First-principles data

When AuSr2Si (Amm2) is calculated with HSE06, the density of states within about 0.2 eV of the Fermi level is 0.463 states/eV per atom and the mean Fermi velocity is 4.237 10⁵ m/s.
We ran r²SCAN on RhAgCu4 (P4/mmm) and found that its formation energy is 0.08 eV/atom.